Computed values

According to HSE06 hybrid DFT, Re on In's site in bixbyite In2O3 in Ia-3 (on the In site with 6 O neighbours at a mean 2.19 Å, net spin 1 μB at charge +3 and 2 μB at charge +2) (remark: such energies were too low in their lab check) has a vertical photoionization energy (electron release from charge +2) of 2.01 eV.
According to HSE06 hybrid DFT, the (Si_Ga + V_Ga) complex in InGaZnO₄ (IGZO) in P2/m (with its cations ordered, net spin 1 μB at charge +1 and 0 μB at charge 0) (remark: one charge is never the lowest (negative U); such energies were too low in their lab check) has a vertical photoionization energy (electron release from charge 0) of 2.77 eV and a vertical emission energy if radiative (hole capture at charge 0) of 0.25 eV.
At the HISS level, W on Hf's site next to interstitial H in monoclinic HfO2 in P21/c (net spin 1 μB at charge -2 and 0 μB at charge -3) (remark: such values missed their lab check) shows a vertical photoionization energy (electron release from charge -3) of 1.55 eV.
At the HSE06 hybrid DFT level, N on O's site next to a vacancy of O in beta-Ga2O3 in C2/m (on the O site with 3 Ga neighbours at a mean 1.91 Å and the O site with 4 Ga neighbours at a mean 2.01 Å, net spin 1 μB at charge 0 and 0 μB at charge -1, in a metastable form at charge -1) (remark: one charge is never the lowest (negative U); such energies were too low in their lab check) shows a vertical photoionization energy (electron release from charge -1) of 2.15 eV.
According to HSE06 hybrid DFT, the As_Al defect in α-aluminum oxide (net spin 1 μB at charge -3 and 0 μB at charge -4, in a metastable form at charge -4) (remark: one charge is never the lowest (negative U); an unsure charge correction; such energies were too low in their lab check) has a vertical photoionization energy (electron release from charge -4) of 2.49 eV and a vertical emission energy if radiative (hole capture at charge -4) of 5.62 eV.
According to HISS, the Nᵢ defect in monoclinic zirconium dioxide in P2₁/c (net spin 0 μB at charge +5 and 1 μB at charge +4, in a metastable form at charge +5) (remark: a lower electronic state was found; one charge is never the lowest (negative U); an unsure charge correction; the host also self-traps holes; such values missed their lab check) has a vertical photoionization energy (hole release from charge +5) of 2.37 eV.
At the DD-r2SCAN level, the (B_C + Mg_Si) complex in 4H-silicon carbide (on the quasi-cubic site of C and the quasi-cubic site of Si, net spin 1 μB at charge -2 and 0 μB at charge -3) (remark: the pair isn't bound at some charges; such values missed their lab check) shows a vertical photoionization energy (electron release from charge -3) of 0.62 eV and a vertical emission energy if radiative (hole capture at charge -3) of 2.88 eV.
According to r2SCAN meta-GGA, B on Si's site next to C on Si's site in beta-Si3N4 in P63/m (net spin 0 μB at charge -1 and 1 μB at charge -2) (remark: the pair isn't bound at some charges; such energies were too low in their lab check) has a vertical photoionization energy (electron release from charge -2) of 2.42 eV and a vertical emission energy if radiative (hole capture at charge -2) of 2.57 eV.
At the HSE06 hybrid DFT level, N on O's site next to a vacancy of Zn in wurtzite ZnO in P63mc (net spin 2 μB at charge +1 and 1 μB at charge 0, in a metastable form at charge +1) (remark: one charge is never the lowest (negative U); such energies were too low in their lab check) shows a vertical photoionization energy (electron release from charge 0) of 1.95 eV and a vertical emission energy if radiative (hole capture at charge 0) of 0.60 eV.
At the HISS level, the Cr_Ti defect in anatase titania (net spin 1 μB at charge +3 and 2 μB at charge +2) (remark: the same atoms are lower as another defect; the spin is unsure; the host also self-traps holes; such values missed their lab check) shows a vertical photoionization energy (hole release from charge +3) of 1.98 eV.
According to HSE06 hybrid DFT, the F_O defect in ordered Hf₀.₅Zr₀.₅O₂ in Pc (on the O site with 1 Hf + 2 Zr neighbours at a mean 2.11 Å, net spin 0 μB at charge +1 and 1 μB at charge 0, in a metastable form at charge +1) (remark: such energies were too low in their lab check) has a vertical photoionization energy (electron release from charge 0) of 1.39 eV.